crystal; symmetry; case; theory; result
Ca2LaCu; P4mm; -; DFT-PBEsol; "C13 18.67 GPa; C33 36.69 GPa; C44 16.93 GPa; Drude plasma energy ħω_p averaged over directions 2.839 eV; basal-plane Drude plasma energy ħω_p 2.858 eV; ħω_p,c 2.801 eV"
B2 HfCo; #221; cell parameters taken from CoIn; LAK; net magnetization 0.5 Bohr magnetons per atom
ordered Mg0.6Zn0.4S0.6Se0.4; #160; cell parameters taken from Cd3Zn2S3Se2; DD-r2SCANH; calculated VBM–CBM gap 3.6 eV
RbCl2; #139; cell parameters taken from CsCl2; DFT-PBEsol; ε(0) 10